According to DFT-HSE06, the (100) facet of Sr₂ZnSb₂ (Cmc2₁) (thickness t = 9.2 Å) has an electron affinity of 2.9 eV.